First-principles data

When Ag3UI2Br6 [C2/m, #12] is calculated with r2SCAN+U, the atomic volume is 33.5 A^3/atom.